Computed values

Task: estimate the r2SCAN+rVV10 result for Nb5Mo (P4/mmm).
Answer: crystal density 8.92 g/cm3, energy relative to competing phases 6 meV/atom, crystal binding energy relative to isolated atoms 6.69 eV per atom and electronic density of states at the Fermi level N(EF) 1.09 per eV per atom